{"formula": "tetragonal PtPdRh₈", "sg": "P4/m", "xc": "r2SCAN+SOC", "density of states N(E) averaged over approximately EF ± 0.2 eV [states/eV per atom]": 1.425}
{"formula": "orthorhombic Al₇Ir", "sg": "Pmmm", "xc": "PET-OMAD-S (machine-learned potential)", "bulk modulus [GPa]": 106}
{"formula": "rhombohedral RhAuO₂", "sg": "R3̄m", "xc": "r2SCAN", "harmonic mean of the directional hole effective masses [mₑ]": 2.180, "Voigt–Reuss–Hill shear modulus [GPa]": 50.79, "VRH Young's modulus [GPa]": 139.8, "elastic stiffness constant C11 [GPa]": 251.6, "elastic stiffness constant C12 [GPa]": 118.0, "elastic stiffness constant C13 [GPa]": 156.6}
{"formula": "rhombohedral Ti₃Si₄C₇", "sg": "R3m", "xc": "optB86b-vdW", "calculated bandgap [eV]": 0.85}